DFT (LDA) gives a neutral Ti_i center in Ti4As3 in I-43d (As-rich environment, 28 atoms per supercell) (remark: doubtful: it includes the strain energy of another functional's geometry) a defect formation enthalpy ΔH_f of 3.94 eV.
DFT-HSE06 predicts that an In_Hg center (site 4 of 4) in Hg4STe3 in R3m (1 of 16 replaced) has a theoretical HOMO-LUMO gap of 0.000 eV.
HSE12s predicts that a (0001) slab of trigonal Na3InCl6 (18.5 Å thick film) has a theoretical band-gap energy of 5.32 eV.
vdW-DF-cx gives a Bi_Cu center in 3R-copper aluminum dioxide (1 of 13 replaced) (remark: doubtful) a theoretical maximum bandgap in the neighbourhood of the Fermi energy of 0.842 eV.
DFT-r2SCAN gives a (100) slab of TaMo in P4/nmm (4.8 Å thick film) an average nearest-neighbor distance of 2.594 Å, a film thickness t from the outermost nuclear positions of 3.097 Å and a minimum nearest-neighbour distance of 2.302 Å.
DFT-PBEsol predicts that a neutral v_Zn center (site 1 of 4) in Mg2CdZn4O7 in R3m (vs. pure elements, 42 atoms/cell) has a defect formation enthalpy ΔH_f of 5.70 eV.
DFT-PBEsol gives a neutral v_P center in In2GaP2As in P-3m1 (vs. pure elements, 24 atoms/cell) a defect formation enthalpy ΔH_f of 0.21 eV.
DFT (LDA) predicts that the (010) surface of Mg6InGa5 in C2/m (19.3 Å film) has an electronic density of states near the Fermi level (within about 0.2 eV) of 0.418 states/eV per atom.
DFT-r2SCAN predicts that an In_Zr center (6-fold site) in Zr3AlC2 MAX phase in P63/mmc (1 of 18 replaced) has a ΔE_sub of 5.38 eV.
DFT (LDA) predicts that a (010) slab of avogadrite (potassium borofluoride) (8.2 Å thick film) has an ionization energy of 8.94 eV.
DFT-PBEsol gives Rb substituting for Sr in SrAl4O7 in C2/c (1 in 4) a theoretical maximum bandgap in the neighbourhood of the Fermi energy of 3.926 eV and a theoretical HOMO-LUMO gap of 0.066 eV. In the lab, SrAl4O7 (C2/c) shows an optical gap of 5.11 eV (powder, doped with 15% Dy3+, combustion synthesis, UV absorption).
rev-vdW-DF2 gives In6AlGaSe6S2 in P1 a volume per atom of 27.8 Å³/atom.
DFT-PBEsol gives a (010) slab of Sr4O3F2 in C2/m (3.6 Å thick film) a CBM depth below vacuum of 1.28 eV.
DFT-PBEsol gives YPd7 in Fm-3m (remark: doubtful) an electronic density of states near the Fermi level (within about 0.4 eV) of 1.070 states/eV per atom.
r2SCAN+SOC predicts that a Sn_Al center (next to 8 Al and 4 Zr) in ZrTi2Al5 in I4/mmm (1 of 25 replaced) has a ΔE_sub of 0.74 eV.
DFT-HSE06 predicts that a neutral v_Te center (site 2 of 5) in CdHg3ZnTe5 in Cm (vs. pure elements, 30 atoms/cell) (remark: doubtful: it includes the strain energy of another functional's geometry) has a defect formation enthalpy ΔH_f of 1.61 eV.